Calculated properties

PdTa2S6 [C2/m] by r2SCAN => density ρ 5.92 g/cm^3, energy above the convex hull of competing phases -29 meV atom⁻¹, energy of cohesion 5.17 eV/atom
Fe₂MgF₆ [P1, #1] by r²SCAN+U => density ρ 3.93 g/cm^3
HfSc₂CaO₆ [R3, #146] by r2SCAN => density ρ 5.42 g/cm^3, energy above the convex hull of competing phases 50 meV atom⁻¹, energy of cohesion 7.06 eV/atom
Rh2MnAl [Fm-3m] by r2SCAN => density ρ 8.79 g/cm^3, energy above the convex hull of competing phases -24 meV atom⁻¹, energy of cohesion 5.27 eV/atom, DOS at the Fermi level 0.47 per eV per atom
GaO₃C₃N₃ [Cm, #8] by r²SCAN+rVV10 => density ρ 2.32 g/cm^3, energy above the convex hull of competing phases 289 meV atom⁻¹, energy of cohesion 5.46 eV/atom
Al₈Fe₄V [I4/mmm, #139] by r2SCAN => density ρ 4.51 g/cm^3, energy above the convex hull of competing phases 10 meV atom⁻¹, energy of cohesion 4.27 eV/atom, DOS at the Fermi level 0.37 per eV per atom
C₅H₃N₂Cl₅ [P1, #1] by r²SCAN+D4 => density ρ 1.89 g/cm^3
Sn₂MgSr₃ [P2₁/m, #11] by r2SCAN => density ρ 4.26 g/cm^3, energy above the convex hull of competing phases 22 meV atom⁻¹, energy of cohesion 2.96 eV/atom, DOS at the Fermi level 0.02 per eV per atom
AuBa₃ [P3₁12, #151] by r2SCAN => density ρ 4.64 g/cm^3, energy above the convex hull of competing phases 6 meV atom⁻¹, energy of cohesion 2.81 eV/atom, DOS at the Fermi level 0.73 per eV per atom
SnNi₂Y [P6₃/mmc, #194] by r2SCAN => density ρ 7.67 g/cm^3, energy above the convex hull of competing phases 30 meV atom⁻¹, energy of cohesion 4.68 eV/atom, DOS at the Fermi level 0.55 per eV per atom
TaNa₃Te₄ [P4̄3m, #215] by PBE => density ρ 2.86 g/cm^3, energy above the convex hull of competing phases 44 meV atom⁻¹, energy of cohesion 3.25 eV/atom
UBiSr₂Te₂ [C2/m, #12] by PBE => density ρ 6.71 g/cm^3, energy above the convex hull of competing phases 142 meV atom⁻¹, energy of cohesion 3.83 eV/atom, DOS at the Fermi level 0.67 per eV per atom